Simulation summary

Within HSE06 hybrid DFT, Al3Cu2Ru (#123) is found to have a calculated VBM–CBM gap of 0.00 eV.

Within GAM, the point defect Pd_Ni in NiCa2N2 (#139) (1 in every 6 substituted) is found to have a largest single-site spin moment (m_max) of 0.957 Bohr magnetons.

The (010) surface of Sc3NiCu2 (Cmmm) (20.2 Å film) was studied in DFT (PBEsol), where its N(E) within ~0.2 eV of EF equals 0.797 states/eV per atom.

Within rSCAN, the point defect As_Se in a sheet of Sn3S4Se2 (25% As doping) (remark: doubtful) is found to have a work function φ of 6.44 eV.

Hf4GaAsN2 (P-6m2) was studied in DFT (PBEsol), where its incompressibility equals 177 GPa.

Within HSE06 hybrid DFT, the point defect V_Mg^0 in AgNiMg2 (#225) (supercell size: 32 atoms) is found to have a N(E) within ~0.4 eV of EF of 0.347 states/eV per atom.

Within r2SCAN+SOC, the point defect C_i^0 in Mo13Nb3 (#38) (supercell size: 32 atoms, chemical potential limit: Mo-rich) (remark: doubtful: it includes the strain energy of another functional's geometry) is found to have a formation enthalpy of 1.07 eV.

Within r2SCAN meta-GGA, AlIrTh(10-10) (#189) (6.2 Å thick film) is found to have a N(E) within ~0.2 eV of EF of 0.652 states/eV per atom.

Within rev-vdW-DF2, the point defect V_Au^0 (12-fold site) in Au6Mg (#123) (supercell size: 28 atoms) is found to have a N(E) within ~0.4 eV of EF of 0.285 states/eV per atom.

Within r2SCAN meta-GGA, Pd4TaMg3 (#123) is found to have a N(E) within ~0.2 eV of EF of 0.375 states/eV per atom.

Within HISS, Hg3S2Se(010) (#9) (19.0 Å thick film) is found to have an electron affinity of 5.13 eV.

The (010) surface of NbMo4 (Fmmm) (6.7 Å film) was studied in r2SCAN+SOC, where its N(E) within ~0.2 eV of EF equals 0.887 states/eV per atom.